Formula; Case; Method; Remark; Stable charge state q at EF = EV (amorphous InGa3Zn2O8) [e]; Charge state of lowest formation energy at the conduction band minimum of amorphous InGa3Zn2O8 [e]
near-interface N_O in an a-Al2O3/a-InGa3Zn2O8 stack; z = 1.2 Å into a-Al2O3 (z = 0 at interface 1), bonding neighbors: 2 Al, 1 Ga; HSE06; "one site in one model; shallow levels aren't counted; includes a wider rearrangement of the stack; a more oxidized form may be more stable; a charge that is stable in HSE06 wasn't tried in r2SCAN"; 5; -1